DFT results

| Crystal | Space group | Case | Method | Remark | Result |
|---|---|---|---|---|---|
| gaseous Ag(PF3)⁺ | - | singlet, cation of: (trifluorophosphine)silver | ωB97X-D3(BJ) | - | R_Ag–P 2.411 Å |
| zincblende Si0.5Ge0.5 | #216 | interstitial tantalum diffusion, an ordered alloy, path: the lowest for long-range travel, charge 0 | r²SCAN | a change of spin could lower the barrier; a doubtful electronic state; not checked against measurements | diffusion barrier at -1.5% volume change under isotropic (hydrostatic) strain 2.283 eV; diffusion barrier at +1.5% volume change under isotropic (hydrostatic) strain 2.042 eV; lowest migration barrier over all orientations under +2% biaxial strain in the (001) plane 1.873 eV; migration energy at -1% strain under uniaxial stress along [110], most favorable orientation 2.195 eV; migration energy at +1% strain under uniaxial stress along [110], most favorable orientation 2.098 eV |
| WCl6 on clean Ru(0001) | - | coverage 0.99 per nm², intact | r2SCAN+rVV10 | at best metastable, as a reacted form is lower in r2SCAN+rVV10 | slab deformation energy 0.12 eV; E(adsorbate in adsorbed geometry) − E(relaxed free adsorbate) 1.98 eV; adsorbate-slab interaction energy, excluding deformation energies -6.09 eV; nonlocal vdW term of the adsorption energy -0.97 eV |
| gas-phase reaction Ta2Cl10 → 2 TaCl5 | - | - | r2SCAN-D4//PBE0-D3(BJ) | not checked against measurements | Δ_dissH(298 K) 49.3 kJ/mol |
| amorphous InGaZnO4 (cooled at 3 K/ps) | - | O atom (bonded to 1 In, 1 Ga and 2 Zn; 3.06 Å from the defect) at interstitial H (charge +1; as a hydroxyl; nearest metals Ga at 2.5 Å, Zn at 2.7 Å, Zn at 2.7 Å, In at 2.8 Å and Zn at 2.8 Å) | r²SCAN | not checked against measurements; a learned potential made the glass; without the cell's charged background, about 0.2 eV higher per unit of positive charge; with the core hole its sign may differ | O 1s BE shift (initial state only) vs. mean O BE of the defect-free film 0.67 eV; O 1s binding energy shift in the initial-state approximation, relative to the same atom without the defect 0.28 eV |
| reaction TiCl4* + SiH3* → TiCl3* + SiH3Cl* on Si-terminated TiSi(210) (axes b < c < a) | - | - | rev-vdW-DF2 | this method missed its lab check | activation energy relative to the separately adsorbed reactants 0.85 eV |
| HfCp2Cl2 adsorbed on bare α-MoO3(010) | - | coverage 0.77 per nm², intact | HSE06-D3//r2SCAN+rVV10 | not checked against measurements; the gap nearly closes, so it's sensitive to the cell and method | E_ads (negative for stable adsorption) -0.66 eV |
| a-SiO2 with a surface OH coverage of 4.1 per nm² | - | trichloro(cyclopentadienyl)hafnium adsorbed on a full inhibitor layer of (dimethylamino)trimethylsilane (bound by SiMe3(NMe2) + H* → SiC3H9* + C2H7N; 2.8 per nm²), 1.45 nm² cell | r2SCAN+rVV10 | not checked against measurements; one patch of a glass that a learned potential made; the slab has a lower form | adsorption energy of the intact molecule, negative when bound -0.57 eV |
| NO adlayer on the Al-terminated RuAl(100) surface | - | 1.07 nm² cell | optB88-vdW//rev-vdW-DF2 | not checked against measurements | mean energy of adsorption per adsorbed species at 0.9 nm⁻² (more negative = stronger binding, zero = unbound) -3.39 eV; mean energy of adsorption per adsorbed species at 1.9 nm⁻² (more negative = stronger binding, zero = unbound) -3.43 eV |
| single gas-phase pair of neutral Ca and Au atoms | - | lowest electronic state found, relative to the separate atoms | scalar-relativistic r2SCAN | not checked against measurements | interatomic potential at 2.2 Å -2.155 eV |
| the gas-phase dissociative electron attachment e⁻ + SnH3(CF3) → SnH3⁻ + CF3 | - | - | CCSD(T)//ωB97X-D3(BJ) | not checked against measurements | thermochemical threshold at 0 K 0.99 eV |
| the gas-phase dissociative ionization e⁻ + AsH2(SMe) → AsH2⁺ + SMe + 2 e⁻ | - | - | PBE0-D3(BJ)//ωB97X-D3(BJ) | not checked against measurements | thermochemical threshold at 0 K 11.94 eV |
| the gas-phase silylation Rh(C2H4)2(acac) + Si2H6 → Rh(C2H4)2(SiH3) + SiH3OC(CH3)(CHC(CH3)(O)) | - | acac: acetylacetonate | transition-state theory with Eckart tunneling on ωB97M-V//ωB97X-D3(BJ) | not checked against measurements; a far lower saddle may exist; the pair may be trapped as a complex | log₁₀ of the second-order rate constant (cm³ molecule⁻¹ s⁻¹) in the infinite-pressure limit at 100 °C -22.7; log₁₀ of the second-order rate constant (cm³ molecule⁻¹ s⁻¹) in the infinite-pressure limit at 200 °C -21.0; log₁₀ of the second-order rate constant (cm³ molecule⁻¹ s⁻¹) in the infinite-pressure limit at 300 °C -19.9; log₁₀ of the second-order rate constant (cm³ molecule⁻¹ s⁻¹) in the infinite-pressure limit at 400 °C -19.1 |
| In-Zn-O in the amorphous phase (In:Zn at. ratio 1:2) | - | In atom (with a share of the trapped electrons; neighbours O at 2.14, 2.19, 2.31 and 2.33 Å; nearest metal Zn at 2.87 Å; 5.55 Å from the defect) at interstitial H (charge -1; as a hydroxyl; nearest metals Zn at 2.4 Å, Zn at 2.5 Å, In at 2.6 Å, In at 2.6 Å and In at 2.8 Å) | LAK ΔSCF on r2SCAN geometries | not checked against measurements; a learned potential made the glass; it may ionize in a larger cell; metals trap two of the electrons, and in HSE06 such forms are almost never as stable as charge +1; includes a lasting rearrangement of the glass; without the cell's charged background, about 0.2 eV higher per unit of positive charge | In 3d core-level shift (CLS) from the mean In binding energy in the pristine film -0.48 eV |
| the reaction SiH* → H* + Si* on Rh(211) precovered with 20.6 Si per nm² | - | 1.07 nm² cell | harmonic transition-state theory on r2SCAN+rVV10//rev-vdW-DF2 | the same calculation in rev-vdW-DF2 missed its lab check on clean surfaces' barriers; the surface itself rearranges; the layer rearranges into a lower form than its reference; an adsorbed state may be short-lived; the layer has a lower arrangement that the search missed; the barrier may be too high, as the path starts above the reactants' lowest state; counts from the reactant's rearranged layer; the top may be too high, as its layer is in a higher form than the reactant's; a lower path, on which other bonds change too, may exist; the slab's lower magnetic state isn't used | log₁₀(k_−1/s⁻¹), reverse step, per site with θ = 1 for each reacting adsorbate, T = 300 °C 4.6 |
| GaN(0001) with a full mixed monolayer on the first-layer Ga atoms (75% NH2, 25% NH3) | - | band of the antisymmetric N-H stretch of weakly hydrogen-bonded NH2 bonded to Ga (the higher in wavenumber of 2 such; 3 modes per cell), 1.0 nm² cell | r2SCAN+rVV10 | not checked against measurements; the slab has an unscreened polarization field | I_IR per cell (E ⊥ surface) 0.3 km/mol |
| displacement of one H2O from aqueous [Ce(H2O)8]³⁺ by C6H4O2²⁻ to form [Ce(C6H4O2)(H2O)7]⁺ | - | ligand, in any protonation state: catecholate | PBE0-D3(BJ)/SMD//B3LYP-D4 with no outer waters | the same calculation in ωB97M-V/SMD missed its lab check; the method's mean absolute error on like measurements is 8.8 log units | log10 K_assoc at T = 25 °C 24.1 |
| α-Al2O3 | R-3c | Mg on Al's site next to interstitial H, charge 0, atom: O with 3 Al at 1.81 to 1.93 Å and 1 Mg at 1.87 Å, 1.9 Å from the defect | r²SCAN | - | ground-state q_Bader(O) -1.65 e; Δq_Bader(O) relative to the pristine bulk 0.02 e |
| single Al adatom on a 3% biaxially compressed Al(111) surface | - | - | transition-state theory on r2SCAN+rVV10 | not checked against measurements; only a scale, as the barrier is under 3 kT | single-path hopping rate in the most favourable direction at 25 °C 1e+12 s⁻¹; single-path hopping rate in the most favourable direction at 100 °C 1.3e+12 s⁻¹; single-path hopping rate in the most favourable direction at 250 °C 1.6e+12 s⁻¹; single-path hopping rate in the most favourable direction at 400 °C 1.9e+12 s⁻¹ |
| (0001) surface of β-Si3N4 bearing 6.0 NH2 and 6.0 NH per square nanometer | - | band of the C-O stretch of CO bonded to Mo (the lower in wavenumber of 2 such; 4 modes per cell) at the reacting site after the step Mo(CO)6 → Mo(CO)5* + CO, 1.5 nm² cell | rev-vdW-DF2 | not checked against measurements; the product may have lower forms | I_IR per cell (E ⊥ surface) 580 km/mol |
| gaseous BiMe2(SiMe3) | - | - | PBE0-D3(BJ) | - | Bi-C bond length (central atom to ligand) 2.262 Å; Bi-Si bond length (central atom to ligand) 2.665 Å; IAO charge on the central Bi 0.42 e; q_Bader(Bi), central atom 0.55 e |
| gaseous HfCp(NMe2) | - | name: (cyclopentadienyl)(dimethylamido)hafnium | ωB97M-V without VV10//ωB97X-D3(BJ) | spin-contaminated | permanent electric dipole moment 0.46 D |
| dissociation of gaseous Si(NH2)4 into Si(NH2)3 and NH2 | - | - | PBE0-D3(BJ)//ωB97X-D3(BJ) | not checked against measurements | BDE(0 K) 4.64 eV |
| In-Zn-O in the amorphous phase (In:Zn at. ratio 1:3) | - | In atom (bonded to 6 O at 2.10 to 2.29 Å), defect-free, quenched sample 1 | r²SCAN | such values missed their lab check, which had only other elements; a learned potential made the glass | nuclear quadrupole interaction constant C_Q(¹¹⁵In) -233 MHz; η (EFG) 0.38 |